First-principles data

LC-ωPBE-D3(BJ)/SMD//B3LYP-D4 predicts that Si-Ge bond oxidation in SiGe (modeled as a SiF₃-GeH₃ cluster) by peracetic acid (PAA) in aqueous solution (with 3 extra water molecules treated explicitly, 1 mol L⁻¹ etchant, oxidation via a multistep mechanism) (remark: this method missed its lab check; the change with temperature is unreliable; ωB97M-V's barriers for Ge and SiGe are far above those from measured etch rates) has a log10 of the pseudo-first-order Eyring rate constant per bond in s⁻¹ at 80 °C and 1 mol/L etchant of 1.6.
ωB97M-V/C-PCM//B3LYP-D4 predicts that HF-induced Si–O bond scission of the Si(OH)₃-OB(OH)₃⁻ anion, a cluster model for borosilicate glass, in water (plus 3 explicit H2O, etchant conc. 1 M, proceeding associatively) (remark: this method missed its lab check; the change with temperature is unreliable) has a log10 of the pseudo-first-order Eyring rate constant per bond in s⁻¹ at 80 °C and 1 mol/L etchant of 1.8.
ωB97M-V/C-PCM//B3LYP-D4 gives the aqueous cleavage of the Si-O bond of Si(OH)-O at a corner of the cube Si8O12, whose other corners bear H (a cluster model of SiO2) by HF (3 further explicit waters, etchant at 1 mol/L, associative path) (remark: this method missed its lab check; the change with temperature is unreliable) a log10 of the pseudo-first-order Eyring rate constant per bond in s⁻¹ at 80 °C and 1 mol/L etchant of 1.6.
ωB97M-V/C-PCM//B3LYP-D4 predicts that the oxidative attack of aqueous HO₂⁻ on the Si–Ge bond of the SiH(GeH₃)₂–GeH₃ cluster model of SiGe (with 3 extra water molecules treated explicitly, 1 mol L⁻¹ etchant, oxidation via a multistep mechanism) (remark: this method missed its lab check; the change with temperature is unreliable; ωB97M-V's barriers for Ge and SiGe are far above those from measured etch rates) has a log10 of the pseudo-first-order Eyring rate constant per bond in s⁻¹ at 80 °C and 1 mol/L etchant of 3.8.
r2SCAN-D4/SMD//B3LYP-D4 gives HBr-induced splitting of In(OH)₂(H₂O)-SbH₂ (InSb model cluster) at its In–Sb bond under aqueous conditions (with 3 extra waters treated explicitly, 1 mol L⁻¹ preassembled etchant, direct pathway involving no adduct) (remark: this method missed its lab check; the change with temperature is unreliable; a lower path may exist; the metal has fewer neighbors than in many solids, so may react far more easily than its film; the metal may hold too few waters; ωB97M-V's barriers on metals are below measured ones) a log₁₀(k_TST/s⁻¹) per bond (80 °C, [preassociated etchant] = 1 M) of -6.6.
r2SCAN-D4/SMD//B3LYP-D4 gives the aqueous cleavage of the Si-O bond of Si(OH)-O at a corner of the prism Si6O9, on the edge between its two triangles, whose other corners bear H (a cluster model of SiO2) by H3PO4 (plus 3 explicit H2O, etchant conc. 1 M, proceeding associatively) (remark: this method missed its lab check; the change with temperature is unreliable) a log10 of the pseudo-first-order Eyring rate constant per bond in s⁻¹ at 80 °C and 1 mol/L etchant of -0.5 and a log10 of the pseudo-first-order Eyring rate constant per bond in s⁻¹ at 160 °C and 1 mol/L etchant of -0.1.
ωB97M-V/C-PCM//B3LYP-D4 predicts that the aqueous oxidation of the Si-Si bond of SiH(SiH3)2-SiH3 (a cluster model of silicon) by H2O2 with F⁻ (3 extra explicit H2O, preassociated etchant at 1 mol/L, multistep oxidation) (remark: this method missed its lab check; the change with temperature is unreliable) has a log₁₀(k_TST/s⁻¹) per bond (80 °C, [preassociated etchant] = 1 M) of -4.1.
PBE0-D3(BJ)/SMD//B3LYP-D4 predicts that the hydrolysis of the Si–H bond of the silicon cluster model Si(SiH₃)(OH)₂-H in water (associative reaction in pure water with 3 more waters included explicitly) (remark: this method missed its lab check; the change with temperature is unreliable) has a lg(k/s⁻¹) per bond from Eyring theory in pure H2O at 80 °C of -1.0 and a lg(k/s⁻¹) per bond from Eyring theory in pure H2O at 160 °C of -0.1.
ωB97M-V/C-PCM//B3LYP-D4 predicts that aqueous-phase splitting of the Ga(OH)₂(H₂O)-OSn(OH)₃ cluster at its Ga-O linkage by HF (model for IGZO, ITO and other In, Ga, Zn or Sn oxides) (with 3 extra explicit water molecules and 1 M etchant, route where the new group first attaches to the metal) (remark: this method missed its lab check; the change with temperature is unreliable; the metal has fewer neighbors than in many solids, so may react far more easily than its film; the metal may hold too few waters; ωB97M-V's barriers on metals are below measured ones; forms with a further bridge, which can be much lower, were left out) has a log10 of the pseudo-first-order Eyring rate constant per bond in s⁻¹ at 80 °C and 1 mol/L etchant of 6.2.
PBE0-D3(BJ)/SMD//B3LYP-D4 gives ethylenediamine-assisted hydrolysis of the Si–O bond in SiF₃-OSi(OH)₃ (SiO₂ cluster model) in aqueous solution (plus 3 explicit H2O, etchant conc. 1 M, proceeding associatively) (remark: this method missed its lab check; the change with temperature is unreliable) a log10 of the pseudo-first-order Eyring rate constant per bond in s⁻¹ at 80 °C and 1 mol/L etchant of 5.9.
PBE0-D3(BJ)/SMD//B3LYP-D4 gives Si–Si bond oxidation in Si(OH)₃-SiH₃ (Si cluster model) by aqueous HO₂⁻ (1 further explicit water, etchant at 1 mol/L, multistep oxidation) (remark: this method missed its lab check; the change with temperature is unreliable; with so few waters the separated reactants lie too high, so the etchant seems too reactive) a log10 of the pseudo-first-order Eyring rate constant per bond in s⁻¹ at 80 °C and 1 mol/L etchant of 9.2.
LC-ωPBE-D3(BJ)/SMD//B3LYP-D4 gives F⁻-induced Si–O bond scission in Si(OSiH₃)₂(CH₃)–OSiH₃ (low-k SiCOH cluster model) in aqueous solution (plus 3 explicit H2O, etchant conc. 1 M, proceeding associatively) (remark: this method missed its lab check; the change with temperature is unreliable) a log10 of the pseudo-first-order Eyring rate constant per bond in s⁻¹ at 80 °C and 1 mol/L etchant of -2.4.